Crystal & Symmetry & System & Method & Result & observed \\
\hline
MgZn$_5$O$_6$ & P31m & (10$\bar{1}$0) plane strained biaxially by +1% & rigid-ion Morse (force field) & energy relative to the unstrained cell 1.140 meV/atom; mean in-plane stress, positive in tension 1.600 GPa & - \\
ZnSiN2 & P3m1 & -1% uniaxial strain along [0001] & PET-OMAD-S (machine-learned potential) & volume 10.4 Å³ per atom & - \\
SrNiOTe & Cmcm & at 4 GPa & GGA-PBEsol & volume 19.2 Å³ per atom & - \\
4H-SiC & - & - & EDIP (force field) & shear modulus (Hill average) 152.2 GPa; Young's modulus (Hill average) 372.9 GPa; energy relative to the P3m1 structure 0.00 meV/atom; Poisson's ratio (Hill average) 0.225; Vickers hardness (empirical estimate) 22.98 GPa; longitudinal speed of sound in a polycrystal 11.56 km/s & Young's modulus = 440 GPa (4-layer polytype, ceramic, mixed 4H/6H, powder with 0.22 wt% O, 3.19 g/cm3), Poisson's ratio = 0.14 (4H), Knoop hardness = 24.47 GPa (4-layer polytype, ceramic, 300 g load, mixed 4H/6H, powder with 0.22 wt% O), longitudinal speed of sound = 13.5 km/s (4H); SiC (phase not stated): shear modulus = 200 GPa (ceramic) \\